We ran r²SCAN on an In atom (bonded to 6 O; 3.87 Å from the defect) at interstitial H (charge -1; as H on metal; nearest metals Ga at 1.6 Å, In at 2.5 Å, Ga at 3.0 Å, Ga at 3.2 Å and Ga at 3.5 Å) in a-In-Ga-O (cation ratio In:Ga = 1:5) (remark: not checked against measurements; a learned potential made the glass; usually not the lowest form at this charge; without the cell's charged background, about 0.2 eV higher per unit of positive charge; with the core hole its sign may differ) and found that its initial-state In 1s binding-energy shift (relative to its element's mean in the defect-free film) is 0.08 eV and its initial-state In 1s binding-energy shift (relative to the same atom without the defect) is -0.03 eV.